First-principles data

[PET-MAD-S 1.6 (machine-learned potential)] Pb1 Se1 Sn1 Te1 (space group R3m), (11-20) surface, 8.7 Å film: surface energy = 0.2 J/m2